Computed values

Zr2VS2Se4 (P3m1)
functional: r²SCAN+SOC
total magnetic moment per atom: 0.12 μ_B/atom

Nb10Pb7 (P-31m)
functional: TM
D(E) averaged from about 0.4 eV below to about 0.4 eV above EF: 0.641 states/eV per atom